Computed values

Compound; Method; Remark; Result
elementary step SiI2* + * → SiI* + I* on Mo(111); harmonic transition-state theory on optB88-vdW//rev-vdW-DF2; "the same calculation in rev-vdW-DF2 missed its lab check on barriers; the path may rise further; only an estimate, as no saddle converged; a reactant or product has no intact minimum; further bonds break past the saddle"; "log10 k_fwd (s⁻¹) at 200 °C 12.2; log10 k_fwd (s⁻¹) at 300 °C 12.2; log10 k_fwd (s⁻¹) at 400 °C 12.2; log10 of the probability of reaction per surface impingement from the gas at 300 °C 0.0"
CH3* + O* → CH2* + OH* step on the (111) surface of Ni; harmonic transition-state theory on r²SCAN+rVV10//rev-vdW-DF2; the same calculation in rev-vdW-DF2 missed its lab check on barriers; "common logarithm of the rate constant of the forward reaction in s⁻¹ per site, at 200 °C and unit coverages 1.0; common logarithm of the rate constant of the forward reaction in s⁻¹ per site, at 300 °C and unit coverages 3.1; common logarithm of the rate constant of the forward reaction in s⁻¹ per site, at 400 °C and unit coverages 4.6; log₁₀(k_−1/s⁻¹), reverse step, per site with θ = 1 for each reacting adsorbate, T = 300 °C 4.1"
Langmuir–Hinshelwood step cyclo[CCH2CH2CH(O)CHCH2CH2CH](a) + O(a) → cyclo[CCH(O)CH2CH2CCHCH2CH2](a) + OH(a) over Rh(111); harmonic transition-state theory on rev-vdW-DF2; this method missed its lab check on barriers; "common logarithm of the rate constant of the forward reaction in s⁻¹ per site, at 200 °C and unit coverages 2.6; common logarithm of the rate constant of the forward reaction in s⁻¹ per site, at 300 °C and unit coverages 4.5; common logarithm of the rate constant of the forward reaction in s⁻¹ per site, at 400 °C and unit coverages 5.8; log₁₀(k_−1/s⁻¹), reverse step, per site with θ = 1 for each reacting adsorbate, T = 300 °C 3.0"
surface reaction RuCl2(CO)3(ads) + AlH3(ads) → RuCl(CO)3(ads) + AlH3Cl(ads) on Al-terminated RuAl(100); harmonic transition-state theory on RPBE//rev-vdW-DF2; no saddle, as the path falls straight to the products; "common logarithm of the rate constant of the forward reaction in s⁻¹ per site, at 200 °C and unit coverages 8.7; common logarithm of the rate constant of the forward reaction in s⁻¹ per site, at 300 °C and unit coverages 9.4; common logarithm of the rate constant of the forward reaction in s⁻¹ per site, at 400 °C and unit coverages 9.8; log₁₀(k_−1/s⁻¹), reverse step, per site with θ = 1 for each reacting adsorbate, T = 300 °C 3.5"
reaction C2H5* → CH3* + CH2* on Al-terminated γ-TiAl(110); harmonic transition-state theory on r²SCAN+rVV10//rev-vdW-DF2; "the same calculation in rev-vdW-DF2 missed its lab check on barriers; the slab's lower magnetic state isn't used"; "log10 k_fwd (s⁻¹) at 200 °C 1.0; log10 k_fwd (s⁻¹) at 300 °C 3.0; log10 k_fwd (s⁻¹) at 400 °C 4.4"
surface reaction H2_ads + F_ads → HF_ads + H_ads on Ir(111); harmonic transition-state theory on rev-vdW-DF2; "this method missed its lab check on barriers; a stray imaginary mode, so a lower structure may lie near; no saddle was found on the path"; "common logarithm of the rate constant of the forward reaction in s⁻¹ per site, at 200 °C and unit coverages 13.0; common logarithm of the rate constant of the forward reaction in s⁻¹ per site, at 300 °C and unit coverages 13.1; common logarithm of the rate constant of the forward reaction in s⁻¹ per site, at 400 °C and unit coverages 13.1; log₁₀(k_−1/s⁻¹), reverse step, per site with θ = 1 for each reacting adsorbate, T = 300 °C 7.7"
CHCHC* → C2H2* + C* on Ni/Si-terminated NiSi(111); harmonic transition-state theory on r²SCAN+rVV10//rev-vdW-DF2; "the same calculation in rev-vdW-DF2 missed its lab check on barriers; the surface itself rearranges; a much lower path may exist"; "log10 k_fwd (s⁻¹) at 200 °C -6.1; log10 k_fwd (s⁻¹) at 300 °C -2.7; log10 k_fwd (s⁻¹) at 400 °C -0.4; log₁₀(k_−1/s⁻¹), reverse step, per site with θ = 1 for each reacting adsorbate, T = 300 °C -2.4"
the reaction HfI2* + H* → HfI* + HI* on Si-terminated HfSi(210) (axes b < c < a); harmonic transition-state theory on r²SCAN+rVV10//rev-vdW-DF2; "the same calculation in rev-vdW-DF2 missed its lab check on barriers; the saddle is only one stage's, and another may be higher; DFT didn't follow the whole path"; "common logarithm of the rate constant of the forward reaction in s⁻¹ per site, at 200 °C and unit coverages -18.4; common logarithm of the rate constant of the forward reaction in s⁻¹ per site, at 300 °C and unit coverages -12.9; common logarithm of the rate constant of the forward reaction in s⁻¹ per site, at 400 °C and unit coverages -9.0; log₁₀(k_−1/s⁻¹), reverse step, per site with θ = 1 for each reacting adsorbate, T = 300 °C 8.8"
ring-opening of surface-bound cyclo[CCHCHCHCHCH] into CHCHCHCHCHC* on the nitrogen/titanium-terminated (100) facet of TiN; harmonic transition-state theory on r²SCAN+rVV10//rev-vdW-DF2; the same calculation in rev-vdW-DF2 missed its lab check on barriers; "log10 k_fwd (s⁻¹) at 200 °C -11.0; log10 k_fwd (s⁻¹) at 300 °C -7.0; log10 k_fwd (s⁻¹) at 400 °C -4.3; decadic logarithm of the backward rate coefficient in s⁻¹ at 300 °C 9.9"
elementary step Al(CH3)Cl* + * → Al(CH3)* + Cl* on Ru(0001); harmonic transition-state theory on r²SCAN+rVV10//rev-vdW-DF2; the same calculation in rev-vdW-DF2 missed its lab check on barriers; "log10 k_fwd (s⁻¹) at 200 °C 12.3; log10 k_fwd (s⁻¹) at 300 °C 12.3; log10 k_fwd (s⁻¹) at 400 °C 12.3; log₁₀(k_−1/s⁻¹), reverse step, per site with θ = 1 for each reacting adsorbate, T = 300 °C 8.5"
SiHF2* dissociation to SiF2* + H* on Si-terminated IrSi(011) (cell axes ordered b < a < c); harmonic transition-state theory on RPBE//rev-vdW-DF2; the barrier may be far too high, as the path may not begin at the reactant's lowest pose; "log10 k_fwd (s⁻¹) at 200 °C 7.5; log10 k_fwd (s⁻¹) at 300 °C 8.3; log10 k_fwd (s⁻¹) at 400 °C 8.9; log₁₀(k_−1/s⁻¹), reverse step, per site with θ = 1 for each reacting adsorbate, T = 300 °C 6.2"
splitting of Co(CH2CHCH2)(CO)2* into co-products Co(CH2CHCH2)(CO)* and CO* on the (0001) face of cobalt; harmonic transition-state theory on optB88-vdW//rev-vdW-DF2; "the same calculation in rev-vdW-DF2 missed its lab check on barriers; the saddle has no imaginary mode on a rigid slab"; "log10 k_fwd (s⁻¹) at 200 °C 10.7; log10 k_fwd (s⁻¹) at 300 °C 11.2; log10 k_fwd (s⁻¹) at 400 °C 11.5; log₁₀(k_−1/s⁻¹), reverse step, per site with θ = 1 for each reacting adsorbate, T = 300 °C 10.1"